According to r²SCAN+rVV10, a Zr atom (in C9H17N2Zr; bonded to 2 N and 5 C, and to 2 O of the surface) of the adsorbed product of the step O-H* + ZrCp(NMe2)3 → O-Zr(C5H5)(NMe2)2* + HNMe2 on hydroxylated wz-ZnO(0001) (5.6 μ-OH nm⁻²) (at a coverage of 0.92/nm²) (remark: the slab has an unscreened polarization field; the product may have lower forms) has a smallest bonded Zr–N distance of 2.43 Å, a max. Zr-N bond distance of 2.46 Å, a smallest bonded Zr–C distance of 2.58 Å, a max. Zr-C bond distance of 2.61 Å, a min. Zr-O bond length (to surface) of 1.87 Å and a Zr-O bond length to surface (max) of 2.06 Å.

According to r²SCAN+rVV10, a Zr atom (in C9H17N2Zr; bonded to 2 N and 5 C, and to Ge of the surface) of the adsorbed product of the step ZrCp(NMe2)3 → Zr(C5H5)(NMe2)2* + NMe2* on adsorbate-free Ge(100) with buckled Ge-Ge dimers in a p(2×2) arrangement (at a coverage of 0.78/nm²) (remark: the product may have lower forms) has a smallest bonded Zr–N distance of 2.01 Å, a max. Zr-N bond distance of 2.32 Å, a smallest bonded Zr–C distance of 2.49 Å, a max. Zr-C bond distance of 2.54 Å, an interatomic distance of the Zr-Ge bond (adsorbate to substrate) of 2.71 Å and a height along the surface normal, measured from the adsorbate-free slab's topmost heavy atom of 1.7 Å.